First-principles data

| formula | space group | case | functional | result |
|---|---|---|---|---|
| orthorhombic GaInPAs | Pmm2, no. 25 | - | DFT-PBEsol | V/N 24 A^3/atom |
| ordered W0.5Mo0.5Se2 | - | ultrathin sheet | DFT-PBEsol | formation enthalpy -0.6 eV/atom |